First-principles data

Calculations on carbon at the oxygen position in β-Ga2O3 (on the O site with 3 Ga neighbours at a mean 1.91 Å, net spin 0 μB at charge +4 and 1 μB at charge +3, in a metastable form at charge +4) with HISS (remark: it has rearranged away from the named sites; one charge is never the lowest (negative U); an unsure charge correction; such values missed their lab check) yield a photon energy of vertical emission on electron capture at charge +4, if radiative of 0.87 eV and a vertical photoionisation energy for electron release from charge state +3 of 4.21 eV. Calculations on the reaction O-[C3H9Si]* + MoO2Cl2 → O-MoOCl2(O[C3H9Si])* at a full inhibitor layer of (dimethylamino)trimethylsilane (bound by SiMe3(NMe2) + H* → SiC3H9* + C2H7N; 2.8 per nm²) on amorphous SiO2 film surface with an areal OH density of 4.1/nm² (1.45 nm² cell, gas at 10 Pa) with transition-state theory on HSE06-D3(BJ)//r²SCAN+rVV10 (remark: not checked against measurements; an unconfirmed saddle; one patch of a glass that a learned potential made; the product can fall back, so it assumes a further step that takes 1 s; the slab has a lower form; with estimated vibrations) yield a log₁₀ of the net reaction rate per surface site (s⁻¹) at 250 °C, side reactions ignored of -11.4, a log₁₀ of the net reaction rate per surface site (s⁻¹) at 400 °C, side reactions ignored of -11.5 and a log₁₀ of the net reaction rate per surface site (s⁻¹) at 550 °C, side reactions ignored of -11.9. Calculations on the Frank partial of interstitial type in ZnSe (space group F-43m) (Burgers vector 1/3⟨111⟩, line along ⟨110⟩, fault plane (111), lowest core structure found, dipole array with cores 20 Å apart) with HSE06 on r²SCAN geometries (remark: this method missed its lab check) yield a highest occupied electronic state of the two cores, referenced to the bulk valence band edge (bulk Eg = 2.42 eV) of 0.64 eV and a lowest unoccupied level relative to the bulk VBM (over both cores, bulk band gap 2.42 eV) of 2.22 eV. With r²SCAN+rVV10, we obtain for the reaction Si-C + H2 → Si-H + H-C of one molecule with one Si-C bond in amorphous hydrogenated silicon carbonitride (a-SiCN:H) containing 39 at.% hydrogen (Si36N22C28H54 model) (at one 1.92 Å bond picked as typical, with the attacked Si bonded to 2 N and 2 C, and the leaving C to 4 Si at angles of 98°, 106° and 108° to the bond) (remark: the glass is a bond-switching model) a zero-point energy correction to the pre-reaction complex energy (relative to the free gas and the empty glass) of 0.04 eV and a zero-point vibrational energy correction to the reaction energy (isolated molecule and bare glass as reactants) of 0.28 eV. Calculations on a surface Ru atom (bonded to 9 Ru, and to Cl and Nb of the adsorbate; 0.1 Å above the adsorbate-free surface's top heavy atom; one of 2 alike) beside intact adsorbed NbCl5 on clean Ru(0001) surface (coverage 0.99 per nm²) with r²SCAN on r²SCAN+rVV10 geometries yield a ground-state partial charge on Ru from Bader analysis of 0.02 e and a Bader charge on Ru in the core-hole state, including the charge of the hole of -0.25 e. With PBEsol (partly with r²SCAN force constants) + T-matrix and Boltzmann transport, we obtain for zirconium at the carbon position in 4H-SiC (4H polytype, quasi-cubic (k) C site, charge +2, Zr relaxed off the site, no free-carrier scattering, 1e20 defects/cm³, averaged over directions) (remark: the same calculation in r2SCAN missed its lab check on dopants that give free carriers; the defect's scattering is probably a little low; from a small supercell, whose images affect the defect strongly) a κL (300 K, defect IFC perturbation only) of 159 W/m-K. With RPBE//rev-vdW-DF2, we obtain for loss of one I atom from adsorbed NbI3 to the surface, forming NbI2* and I*, on Si-terminated NbSi2(10-12) (remark: the surface itself rearranges) a transition-state energy relative to the adsorbed reactant of 0.17 eV. Calculations on loss of one H atom from adsorbed CHCHC to the surface, forming CCHC* and H*, on Al-terminated Al3Ti(110) with harmonic transition-state theory on optB88-vdW//rev-vdW-DF2 (remark: the same calculation in rev-vdW-DF2 missed its lab check on barriers) yield a decadic logarithm of the forward rate coefficient in s⁻¹ at 200 °C of 3.3, a decadic logarithm of the forward rate coefficient in s⁻¹ at 300 °C of 5.0, a decadic logarithm of the forward rate coefficient in s⁻¹ at 400 °C of 6.3 and a log10 of the reverse rate coefficient in s⁻¹ per surface site at 300 °C, for unit coverages of the reacting species of 6.0.